Simulation summary

* reaction TiCpCl2* → TiCl2* + (Cp)* on N/Ti-terminated TiN(100): harmonic transition-state theory on RPBE//rev-vdW-DF2 (remark: DFT didn't follow the whole path) log10 of the rate constant of the forward reaction in s⁻¹ at 200 °C -1.0, log10 of the rate constant of the forward reaction in s⁻¹ at 300 °C 1.6, log10 of the rate constant of the forward reaction in s⁻¹ at 400 °C 3.4, log10 of the backward rate constant in site⁻¹ s⁻¹ at 300 °C and unit coverages 9.8
* free-standing (-111) slab of monoclinic (P21/c) HfO2 with 5 cation layers, with 4 HF taken up on each face per 44 Å² cell: r2SCAN+rVV10 (remark: not checked against measurements) eff. coordination no., cation layer 1 from the surface, avg. of both faces 7.1, eff. coordination no., cation layer 2 from the surface, avg. of both faces 6.7, eff. coordination no., cation layer 3 from the surface, avg. of both faces 6.7
* the gas-phase reaction HfCl3(NEt2) → HfCl2(NEt2) + Cl: PBE0-D3(BJ) d(Hf-Cl) to the leaving ligand in the reactant 2.338 Å, total Wiberg-Mayer bond order to the leaving ligand 0.97, relaxed force constant of the dissociating bond 230 N/m, Q_Bader(L), L = leaving ligand, reactant geometry -0.66 e, electronic dissociation energy with fragments kept at their geometries in the reactant 540 kJ/mol
* electron-impact ion-pair formation from gas-phase Hf(NH2) giving Hf⁺ + NH2⁻: ωB97M-V//ωB97X-D3(BJ) (remark: not checked against measurements; spin-contaminated; an atom's spin-orbit lowering may be too small) thermochemical threshold Eth(0 K) 10.19 eV
* HCHO on Ni(111): optB88-vdW//rev-vdW-DF2 (remark: the same calculation in rev-vdW-DF2 missed its lab check on binding energies) G_ads (harmonic), 10 Pa, 200 °C 0.27 eV, G_ads (harmonic), 10 Pa, 300 °C 0.52 eV, G_ads (harmonic), 10 Pa, 400 °C 0.78 eV
* CH3CCHC* dissociation to CH2CCHC* + H* on the CoSi(100) surface exposing both Co and Si: rev-vdW-DF2 C-H separation at the saddle point for the dissociating bond 1.82 Å, modulus of the imaginary harmonic frequency of the transition structure on a rigid slab 444 1/cm, net QTAIM charge on the adsorbate in the transition state -1.83 e, ZPE correction to Ea,fwd -0.15 eV
* the aqueous conversion of [Fe(C2H2N3)(H2O)5]⁺ (octahedral, quintet, ligand bound by 1 ring N) to [Fe(C2H3N3)(OH)(H2O)4]⁺ (octahedral, quintet, ligand bound by 1 ring N, protonated at ring N), balanced by liquid water; ligand, in any protonation state: 1,2,4-triazole: r2SCAN-D4/SMD//B3LYP-D4 with no outer waters (remark: not checked against measurements) standard free energy change ΔG° at 25 °C 5.0 kJ/mol
* the gas-phase abstraction Ga(CH3)3 + H → Ga(CH2)(CH3)2 + H2: ωB97X-D3(BJ) entropy of reaction at 298 K and 1 bar 23.1 J/(mol K), vibrational zero-point term in ΔrH -6.6 kJ/mol
* a-SiO2 with an OH site density of 4.1 sites/nm², reaction O-[C3H9Si]* + HfCp(OMe)3 → O-Hf(C5H5)(OMe)2* + [C3H9Si]OMe (HfCp(OMe)3 = (cyclopentadienyl)trimethoxohafnium) at a full inhibitor layer of (dimethylamino)trimethylsilane (bound by SiMe3(NMe2) + H* → SiC3H9* + C2H7N; 2.8 per nm²), 1.45 nm² cell, gas at 10 Pa: transition-state theory on rev-vdW-DF2//r2SCAN+rVV10 (remark: not checked against measurements; one patch of a glass that a learned potential made; the slab has a lower form; with estimated vibrations) log10 of net reaction events per site per second at 150 °C, disregarding competing reactions -21.3, log10 of net reaction events per site per second at 250 °C, disregarding competing reactions -18.6, log10 of net reaction events per site per second at 350 °C, disregarding competing reactions -16.8
* bare Cu(111) surface, reaction Hf(NMe2)4 → Hf(NMe2)3* + NMe2* (Hf(NMe2)4 = tetrakis(dimethylamido)hafnium) at a full inhibitor layer of (dimethylamino)dimethyl(octyl)silane (bound by SiMe2(nOct)(NMe2) → SiC12H28N* + ½ H2; 1.3 per nm²), 1.48 nm² cell: r2SCAN+rVV10 (remark: not checked against measurements; an unconfirmed saddle; the inhibitors move aside, over an unknown barrier) saddle-point energy relative to the isolated reactants 0.35 eV, transition-state energy relative to the adsorbed state 1.10 eV
* ZrO2:Mg (Pca2₁, 3.12% cation-site substitution, 1.56% of O sites vacant for charge balance), (111) film at +1% biaxial strain, one quasi-random Zr31MgO63 cell, uniform polarization reversal through the tetragonal structure: r2SCAN+rVV10 V/N_cation at the transition state 34.12 Å³, theoretical electronic band gap (at the transition state) 4.4 eV
* Al(CH3CH(CH2)CH3)2(acac) adsorbed on the Al/Sc-terminated Al3Sc(111) surface, acac: acetylacetonate: detailed balance with unit sticking on rev-vdW-DF2 (remark: this method missed its lab check on binding energies) log10 k_des (s⁻¹) at 200 °C 3.5, log10 k_des (s⁻¹) at 300 °C 6.5, log10 k_des (s⁻¹) at 400 °C 8.6
* *CH3OH → *CH2OH + *H on Al3Ti(110) (Al-terminated): rev-vdW-DF2 (remark: this method missed its lab check) activation barrier relative to the adsorbed reactant 1.69 eV, apparent activation energy relative to the gas-phase reactant 1.00 eV
* reaction Ir(EtCp)(CO)2* + O* → Ir(cyclo[C(CHCH3)CHCHCHCH])(CO)2* + OH* on Ir(111): rev-vdW-DF2 (remark: this method missed its lab check) activation barrier with respect to the separately adsorbed reactants 1.15 eV
* free-standing (001) slab of monoclinic (P21/c) ZrO2 with 6 cation layers, 2×1 cell, bare: r2SCAN+rVV10 (remark: the same calculation in HSE06 missed its lab check; the k-mesh can miss a band edge) bulk-referenced ionization potential (average of the two surfaces) 8.30 eV
* gas-phase dissociative ionization e⁻ + BH2(SMe) → BH(SMe) + H⁺ + 2 e⁻: ωB97M-V//ωB97X-D3(BJ) (remark: not checked against measurements) thermochemical threshold Eth(0 K) 17.90 eV
* W_2 cluster on Si(100)-(2×1) with H on both dimer atoms, one apiece, lowest form found, including any reaction with the surface: HSE06+D3(BJ)//r2SCAN+rVV10 (remark: the same calculation in r2SCAN+rVV10 missed its lab check; it reacts with the surface, and a lower structure may well be missing) average binding energy per atom of the supported cluster, free-atom reference (positive = bound) 5.15 eV
* B4 zinc oxide, Li_Zn defect, net spin 1 μB at charge 0 and 0 μB at charge -1: HISS + one-dimensional multiphonon theory with HSE06 coupling (remark: this level is far from its measurements; from an extrapolated curve; near or past the s-wave limit, so it only shows fast capture; such values missed their lab check badly, and real capture can be far faster) direct MPE hole capture cross section at room temperature (initial charge -1) 6e-13 cm²
* InGaZnO4 in the amorphous phase, O atom (bonded to 2 Ga and 1 Zn; 2.78 Å from the defect) at an O vacancy (charge +2; the missing O was bonded to 1 Ga and 2 Zn; nearest metals Zn at 2.0 Å, Zn at 2.0 Å, Ga at 2.6 Å, Ga at 2.9 Å and In at 3.7 Å): LAK on r2SCAN geometries (remark: such values missed their lab check; a learned potential made the glass; includes a lasting rearrangement of the glass) ¹⁷O QCC (C_Q) 4.12 MHz
* SiO2 on (11-20) 4H-SiC, Si atom (bonded to 1 F at 1.58 Å and 3 C at 1.83 to 1.87 Å; bonded to the added F; 0.7 Å into the 4H-SiC from the interface) at a Si dangling bond (backed by three C) with added F (charge +1; spin moment 1 μB; at the interface) in a stack: HSE06 ΔSCF (remark: atoms' shifts narrowly missed their lab check; one small model of the interface; the mean of any spin-split line; includes a wider rearrangement of the stack; the frozen core made Si's shifts 12% too large in test molecules) XPS binding-energy shift of Si 2p from the same atom's defect-free value 1.48 eV
* gas-phase dissociative ionization e⁻ + ZrH(NHMe)3 → Zr(NHMe)3 + H⁺ + 2 e⁻: PBE0-D3(BJ)//ωB97X-D3(BJ) (remark: not checked against measurements) thermochemical threshold Eth(0 K) 16.64 eV
* gaseous GeH(OMe)3, name: trimethoxygermane: ωB97M-V//ωB97X-D3(BJ) (remark: not checked against measurements; the ion is at best metastable) adiabatic electron affinity -0.26 eV, E(neutral) − E(anion) at the anion's equilibrium geometry 1.88 eV
* rock-salt magnesium oxide, Li_Mg–Va_Mg, in its lowest form at each charge: HSEsol (remark: the pair may not be bound; the supercell may bias an open shell's anisotropy; not checked against measurements) algebraically smallest eigenvalue of Pij, the elastic dipole tensor, in the -2 charge state with EF at the valence-band edge (positive if the crystal expands) 2.3 eV, intermediate principal double-force moment of the defect (elastic dipole, positive = expansive), charge -2, Fermi level at the top of the valence band 4.9 eV, largest elastic dipole eigenvalue at charge -2, Fermi energy at the valence-band maximum (positive if the lattice expands) 6.4 eV
* bcc niobium, vacancy-mediated Ge diffusion on the Nb sublattice, path: the lowest for long-range travel: PBEsol (remark: an unconfirmed saddle; this method missed its lab check) ΔP_min, lowest principal value of the transition-state elastic dipole tensor less the orientational average of the ground-state one (P > 0 for expansion) 0.6 eV, intermediate principal component of the activation elastic dipole, saddle point minus orientation-averaged ground state (positive if it expands the crystal) 3.0 eV, ΔP_max, largest principal elastic dipole of the transition state after subtracting the orientation-averaged ground-state dipole (positive for dilatation of the crystal) 3.0 eV